| Formula | Space group | Method | Effective density of valence states at 300 K [per cm³] | Distance to the next valence band of its spin [eV] | Distance to the valence top of the other spin [eV] |
|---|---|---|---|---|---|
| C₁₈H₂₄CuN₆O₆ | #2 | r2SCAN+rVV10 | 6.6e+20 | 0.37 | 0.36 |
| Sr₂MnF₆ | #136 | r2SCAN+U | 1.2e+21 | 0.00 | 2.87 |